| formula | case | functional | remark | conduction band minimum below the vacuum level [eV] |
|---|---|---|---|---|
| Ga2TeSe | nanosheet | r2SCAN meta-GGA | doubtful | 3.68 |
| HfSnS2Se2 | sheet | HSE06 hybrid DFT | - | 6.22 |
| SnBiInTe4 | nanosheet | DFT-LDA | doubtful | 4.72 |
| InGaTe2 | sheet | HSE06@PBE | doubtful | 3.59 |
| ScGe2SbS5 | nanosheet, +1% uniaxial strain along the shortest lattice vector | HSE06 hybrid DFT | doubtful | 5.66 |
| BP | sheet | RPBE | - | 4.10 |
| BN | nanosheet | PW91 | - | 1.17 |
| Hf2Zr3S10 | nanosheet, -2.4% in-plane biaxial strain | r2SCAN meta-GGA | - | 5.32 |
| In2S3 | sheet | GGA-PBE | - | 5.75 |
| Hf2S3Se | nanosheet | r2SCAN meta-GGA | - | 5.06 |
| As4Se4BrClI2 | nanosheet | TPSS | doubtful: the k-points may have missed a band edge, or a crossing of bands | 4.01 |
| BiSb5Se3Te6 | nanosheet, ε_xx = +1.5%, other strain components zero, x ∥ shortest lattice vector | revPBE+D3(BJ) | - | 4.35 |